Sn3Si2GeO12 (P2) by PBEsol (remark: doubtful: it includes the strain energy of another functional's geometry) -> ΔE_mix vs. P2 SnSiO4 and P2 SnGeO4 -26.40 meV atom⁻¹